Formula, Space group, Method, Result
Pb3IBrF4, I4mm, DFT-HSE06, computed minimum direct band gap 3.48 eV
ZnWO2Cl4, I-4m2, r²SCAN+D4, E_form -1.64 eV atom⁻¹
KInZrBr6, R3, r²SCAN+rVV10, volume per atom 32.0 A^3/atom
RbY(TeO3)2, P21/c, DFT-HSE06, computed energy band gap 4.75 eV